Computed values

With HSE06, we obtain for the (010) surface of In5PAsSb3 (Imm2) (8.9 Å film) a VBM depth below vacuum of 5.0 eV.
With HSE06, we obtain for Ga3Al19In2Sb24 (P31m, trigonal) (intermediate defect pair) a calculated largest spacing between adjacent energy levels near the Fermi level of 1.107 eV, a calculated energy separation between the highest filled and lowest empty states of 1.107 eV and an E(pair) − E(isolated defects) of -0.031 eV.